With optB88-vdW//rev-vdW-DF2, we obtain for the reaction Ir(C2H4)2(Cp)* + O* → Ir(cyclo[CCHCHCHCH])(C2H4)2* + OH* on Ir(111) precovered with 7.4 O per nm² (1.61 nm² cell) (remark: the same calculation in rev-vdW-DF2 missed its lab check on clean surfaces' barriers) an activation energy relative to the separately adsorbed reactants of 0.85 eV. Calculations on the elementary reaction TiF4(ads) + SiI3(ads) → TiF3(ads) + SiFI3(ads) on the Si-terminated (021) surface of C49-TiSi2 in the a < c < b setting with optB88-vdW//rev-vdW-DF2 (remark: the same calculation in rev-vdW-DF2 missed its lab check; the surface itself rearranges; an adsorbate has partly split; further bonds break past the saddle) yield an activation energy relative to the separately adsorbed reactants of 0.49 eV. Calculations on the reaction Ru(Me-amd)2(CO)2* + O* → Ru(Me-amd)2(CO)* + CO2* on Ru(0001) (Me-amd: N,N'-dimethylacetamidinate) with rev-vdW-DF2 (remark: this method missed its lab check; the saddle is only one stage's, and another may be higher; a lower path, on which other bonds change too, may exist; the barrier may be far too high, as the path may not begin at the reactant's lowest pose; DFT didn't follow the whole path) yield an activation energy relative to the separately adsorbed reactants of 2.24 eV. Calculations on the reaction Ni(tmeda)Cl* + Al(CH3)3Cl* → Ni(tmeda)(CH3)Cl* + Al(CH3)2Cl* on Al-terminated Ni2Al3(10-11) (tmeda: tetramethylethylenediamine) with optB88-vdW//rev-vdW-DF2 (remark: the same calculation in rev-vdW-DF2 missed its lab check) yield an activation energy relative to the separately adsorbed reactants of 1.07 eV.